Calculated properties

When the (010) AgInSeTe surface (space group Cc) (t_film = 8.8 Å) is calculated with sX-LDA, the ionization potential is 6.0 eV.
We ran r²SCAN+D3(BJ)-ATM on the (110) zircon-type scandium vanadate surface (t_film = 9.6 Å) and found that its ionization potential is 8.1 eV.
We ran GGA-PBEsol on the (112̄0) CsGeBiBr₆ surface (space group P312) (t_film = 14.5 Å) and found that its ionization potential is 6.4 eV.
We ran HSE06 hybrid DFT on a (010) film of TlCdSb (thickness ≈ 10 Å, In substituted for the outermost Tl) and found that its ionization potential is 4.2 eV.
We ran HSE06 hybrid DFT on the (100) surface of In5GaAs2Sb4 (space group C2) (6.7 Å film) and found that its ionization potential is 5.1 eV.
When a sheet of molybdenum ditelluride (space group P6̄m2) (thickness 1 layer) is calculated with r²SCAN+rVV10, the ionization potential is 5.1 eV. Experimentally, MoTe2 (P63/mmc) has an ionisation energy of 4.9 eV ((0001) face, photoemission).
When the (100) MgSn₂Sb₂ surface (space group Cmc2₁) (t_film = 4.7 Å) is calculated with GGA-PBEsol, the ionization potential is 4.3 eV.
We ran GGA-PBEsol on the (010) ordered GaP₀.₇₅Sb₀.₂₅ surface (space group Cm) (t_film = 4.0 Å) and found that its ionization potential is 5.3 eV.